Computed values

Ba2SrH3O3Br3 (R3) (+2% uniaxial strain along [11-20]) was studied in r2SCAN, where its static dielectric constant equals 8.9.

Within PBEsol, ordered MgSiP1.5Sb0.5 (C2) (remark: doubtful) is found to have a static dielectric constant of 12.9.

Within r2SCAN, ordered LiAl0.5Ga0.5S1.5Se0.5 (P1) is found to have a static dielectric constant of 7.1.

Within r2SCAN+D4, BiPO4 (Cmcm) (at 8 GPa) is found to have a static dielectric constant of 25.5.

Ba3Be3AsP2H3 (R3) was studied in r2SCAN, where its static dielectric constant equals 14.2.

layered perovskite Sr2TiO4 ([100]–[001] shear strain: +3%) was studied in r2SCAN, where its static dielectric constant equals 59.3. As measured, unstrained Sr2TiO4 (I4/mmm) has a static permittivity of 37 (ceramic, microwave frequency).

Cs2CaCd2S4 (C2/m) (+2.4% [100] uniaxial strain, lateral dimensions fixed) was studied in r2SCAN, where its static dielectric constant equals 12.4.

Within r2SCAN, zincblende BeS (at 4.5 GPa) is found to have a static dielectric constant of 6.8.

Within r2SCAN+D4, Ba2PoTe (P4/mmm) is found to have a static dielectric constant of 12.0.

Within r2SCAN+D3(BJ), SrAgO2 (C2/m) (uniaxial [001] strain of +1.2%) (remark: doubtful) is found to have a static dielectric constant of 17.6.

10H-SiC (P3m1) (at 4 GPa) was studied in PBEsol, where its static dielectric constant equals 10.5. In experiments on SiC (3C and 6H) at ambient pressure, the static permittivity is 9.7.

zinc-blende CdS (F-43m) was studied in PBEsol (remark: doubtful), where its static dielectric constant equals 9.9. As measured, CdS (P63mc) has a static permittivity of 9.5 (298 K).

Cs2Li2ThO4 (C2/m) was studied in PBEsol, where its static dielectric constant equals 15.1.

Within r2SCAN+D4, BaHBrCl (Pm) (+0.5% (001) biaxial strain) is found to have a static dielectric constant of 8.0.

Within PBEsol, GaB4As3PSb (P1) (-0.8% uniaxial strain along [100]) is found to have a static dielectric constant of 11.9.

Within r2SCAN, cubic perovskite CsMgCl3 (at 4 GPa) is found to have a static dielectric constant of 6.5.